First-principles data

- bare Co(0001) surface, surface Co atom (bonded to 9 Co, and to Cl of the adsorbate; 0.1 Å above the adsorbate-free surface's top heavy atom; one of 4 alike) beside intact adsorbed MoOCl4, adsorption density 1.19 nm⁻²: r2SCAN ΔSCF on r2SCAN+rVV10 geometries (remark: its lab check passed, but had no case like this; at best metastable, as a reacted form is lower; about the mean of a spin-split line) cobalt 2p3/2 core-electron binding energy shift (ΔCEBE) from the same level in the substrate -0.14 eV, initial-state component of the Co 2p3/2 binding energy shift with respect to the substrate line -0.18 eV, final-state component of the Co 2p3/2 CLS (referenced to the substrate line) 0.04 eV